DFT results

Formula	Symmetry	Functional	Computed min. direct gap (incl. SOC) [eV]
Na2SrThF8	I-4m2	r²SCAN	7.61